CH2OH adsorbed on the Ru(0001) surface with 1.3 preadsorbed EtCp ligands per nm², 1.59 nm² cell by optB88-vdW//rev-vdW-DF2 (remark: the same calculation in rev-vdW-DF2 missed its lab check on clean surfaces) => formation energy (against CH4(g), H2O(g) and H2(g)) 0.90 eV
MoO2(acac) on Mo(111), acac: acetylacetonate by RPBE//rev-vdW-DF2 (remark: the same calculation in rev-vdW-DF2 missed its lab check) => formation energy (against Mo(s), CH4(g), H2O(g) and H2(g)) 3.08 eV